Simulation summary

- orthorhombic CuSr₂GeSi₂ [Fmmm]: r2SCAN meta-GGA reflectance (450 nm) 45 %, reflectance (550 nm) 42 %, reflectance (633 nm) 39 %, reflectance (650 nm) 39 %
- tetragonal RhNi₂Mn [P4/mmm]: r2SCAN meta-GGA plasma frequency 5.57 eV, rms Fermi velocity 3.72 ×10⁵ m/s, resistivity times mean free path 7.03 ×10⁻¹⁶ Ω m², lowest plasma frequency 5.47 eV, highest plasma frequency 5.62 eV, resistivity times mean free path along best axis 6.88 ×10⁻¹⁶ Ω m²
- Tl4Ta2S11 [P-1]: r2SCAN+rVV10 hole mass (at 7° from [11−1]) 0.98 m_e, hole mass (at 11° from [111]) 2.1 m_e, hole mass (at 7° from [1−10]) 5.8 m_e
- tetragonal Zn₂Pd₉Ta [P4/mmm]: r2SCAN meta-GGA mean Bader basin volume (Ta) 12.5 Å³, mean Bader basin volume (Pd) 15.8 Å³, mean Bader basin volume (Zn) 11.5 Å³